PBEsol gives VCo3 (P63/mmc) (+3% biaxial strain in the (0001) plane) a density of states within about 0.4 eV of the Fermi level of 1.112 states/eV per atom, an energy relative to the unstrained cell of 33.02 meV/atom and a mean in-plane stress, positive in tension of 15.79 GPa.
HSEsol gives NbCrTi4Si2C8 (Pm) a density of states within about 0.4 eV of the Fermi level of 0.102 states/eV per atom, a spin polarisation near the Fermi level of 59.25 % and a largest spin moment on one atom of 2.167 μB.
LDA predicts that Mo₃ZrS₈ (Imm2, No. 44) (remark: doubtful: the average over energy may be far from the value at the Fermi level itself, and can even change the other way) has a density of states within about 0.4 eV of the Fermi level of 0.309 states/eV per atom.
r2SCAN gives Zn₁₀Au₃RhMg₂ (Cm, No. 8) a density of states within about 0.4 eV of the Fermi level of 0.300 states/eV per atom.
r2SCAN+rVV10 predicts that cementite-type Cr₃C has a density of states within about 0.4 eV of the Fermi level of 0.758 states/eV per atom.
BEEF-vdW gives Pd₄SrO₈ (R3̄m, No. 166) (under biaxial strain of -1.5% in the (0001) plane) (remark: doubtful: the average over energy may be far from the value at the Fermi level itself, and can even change the other way) a density of states within about 0.4 eV of the Fermi level of 0.857 states/eV per atom.
r2SCAN predicts that Fe3Pt2PdNi6 (Pmm2) has a density of states within about 0.4 eV of the Fermi level of 0.661 states/eV per atom, a spin polarisation near the Fermi level of -57.42 % and a largest spin moment on one atom of 3.333 μB.
r2SCAN predicts that MnBa₂Se₄ (I4/mmm, No. 139) (remark: not the ground state) has a density of states within about 0.4 eV of the Fermi level of 0.686 states/eV per atom and a largest spin moment on one atom of 3.471 μB.
BEEF-vdW predicts that CdCu₂SiTe₄ (Aem2, No. 39) has a density of states within about 0.4 eV of the Fermi level of 0.294 states/eV per atom.
r2SCAN gives Ta₃O₈ (Pmma, No. 51) (+0.75% uniaxial deformation along [010]) a density of states within about 0.4 eV of the Fermi level of 0.417 states/eV per atom, an energy relative to the unstrained cell of 1.463 meV/atom and a uniaxial stress, positive in tension of 4.527 GPa.
r2SCAN predicts that Hf2NbCo9 (R-3m) (on the lattice of Hf2ZrCo9) has a density of states within about 0.4 eV of the Fermi level of 1.352 states/eV per atom.
PBEsol gives AlNi₁₂P₃ (P4/mmm, No. 123) (under an applied pressure of 12 GPa) a density of states within about 0.4 eV of the Fermi level of 0.693 states/eV per atom.
r2SCAN-L gives Cu₄AuAg (C2/m, No. 12) (-1.5% uniaxial deformation along [010]) a density of states within about 0.4 eV of the Fermi level of 0.278 states/eV per atom.
r2SCAN predicts that VTi₃C₂P₂ (P6̄m2, No. 187) (P6̄m2 ordering, 20% unlike pairs) has a density of states within about 0.4 eV of the Fermi level of 0.437 states/eV per atom and an energy relative to the P3m1 order of -0.297 meV/atom.
HSE06 predicts that Y₅LaAs₆ (C2/m, No. 12) (under biaxial strain of +2% in the (010) plane) has a density of states within about 0.4 eV of the Fermi level of 0.060 states/eV per atom.
PBEsol gives AlFe₄VSi₂ (R3m, No. 160) (-1.6% uniaxial deformation along [0001]) a density of states within about 0.4 eV of the Fermi level of 0.500 states/eV per atom, an energy relative to the unstrained cell of 3.332 meV/atom and a uniaxial stress, positive in tension of -6.301 GPa.